{"formula": "ZrAl3 thermal ALD with an ABC sequence of ZrF4, AlCl3 and H2 on Al-terminated D0₂₃-ZrAl3(110)", "case": "doses: 10 Pa for 2 s then 100 Pa for 10 s then 100 Pa for 10 s, with 5 s purges", "xc": "a mean-field microkinetic model on r2SCAN+rVV10//rev-vdW-DF2 (worse than guessing on published processes)", "remark": "this model missed its lab check; no growth of ZrAl3, with solid ZrCl2 favoured; that may be false, as this functional puts deposition too far uphill; not yet steady", "net number of Al atoms deposited per unit area per cycle at 200 °C [atoms/nm²]": 0.0052, "net number of Zr atoms deposited per unit area per cycle at 200 °C [atoms/nm²]": 0.00}